Within Boltzmann transport at a constant relaxation time (r2SCAN's bands fitted to HSE06's, with spin-orbit coupling), Ga4SnSb2Se (I-4) (temperature: 600, bands: hse06, doping: 19) is found to have a Seebeck coefficient with 10¹⁹ holes per cm³ at 600 K from the bands alone of 307 μV/K, a conductivity mass with 10¹⁹ holes per cm³ at 600 K of 0.39 mₑ, a complexity factor with 10¹⁹ holes per cm³ at 600 K of 1.6, a peak power factor with holes at 600 K for 10 fs of 21.2 μW/(cm K²), a peak power factor with holes at 600 K for 10 fs along the best axis of 23.1 μW/(cm K²) and a ratio of the best axis's peak power factor with holes at 600 K to the worst axis's at that doping of 1.3.